Calculated properties

Task: estimate the PBE result for Sn_{Bi} in rhombohedral Bi [No. 166] (6.25% Sn-doped) (remark: doubtful).
Answer: near-Fermi-level density of states (DOS, window half-width ≈ 0.4 eV) 0.323 states/eV per atom

Task: estimate the PBE result for the (010) SnGeSeTe surface [No. 8] (4.2 Å thick layer) (remark: doubtful: it includes the strain energy of another functional's geometry).
Answer: surface energy γ 0.12 J/m²

Q: What does LDA give for the (11-20) BaCuP surface [No. 194] (8.2 Å thick layer)?
A: The mean nearest-neighbour (NN) spacing is 2.516 angstrom, the film thickness (nucleus to nucleus) is 6.514 angstrom and the shortest nearest-neighbor distance is 2.203 angstrom.

Task: estimate the PBE result for the (100) Pb4SnSeTe4 surface [No. 44] (9.1 Å thick layer).
Answer: IP 4.51 eV

Task: estimate the PBEsol result for the (010) AlBNP surface [No. 8] (4.6 Å thick layer).
Answer: surface energy γ 1.06 J/m²

Task: estimate the PBEsol result for the (100) CsInSe3 surface [No. 14] (8.0 Å thick layer).
Answer: conduction band minimum below the vacuum level 2.94 eV

Task: estimate the PBE+D3(BJ) result for a freestanding sheet of Hf2ZrS6 [No. 148] (2-layer slab).
Answer: electron effective mass m* 0.46 m₀

Q: What does rev-vdW-DF2 give for Mo3Se5Te [No. 8] (remark: doubtful)?
A: The electron effective mass m* is 0.63 m₀.